Formula; Case; Method; Remark; Result
interstitial H near the interface of SiO2 on relaxed Si0.25Ge0.75(001); z = 8.6 Å into Si0.25Ge0.75 from interface 1, at charge +1 1 Ge and 1 Si neighbours, at charge -1 1 Si neighbours; HSE06; "one site in one model; this method missed its lab check"; isotropic Ge-73 hyperfine coupling of the atom with the most spin (charge state 0) -94.8 MHz
V_Ge near the Al2O3/Ge(001) interface; Ge side of interface 1 (upper Ge(001) face adjoining Al2O3), depth 7.6 Å, site with 4 Ge neighbors; HSE06; "one site in one model; this method missed its lab check"; isotropic Ge-73 hyperfine coupling of the atom with the most spin (charge state -1) -129.7 MHz
interstitial H near the interface of HfO2 on Ge(001); 0.5 Å into the Ge from interface 2, the lower (001) face of Ge against HfO2, bonded to 1 O at charge +1, bonded to 1 O at charge -1; HSE06; "one site in one model; this method missed its lab check"; isotropic Ge-73 hyperfine coupling of the atom with the most spin (charge state 0) -130.1 MHz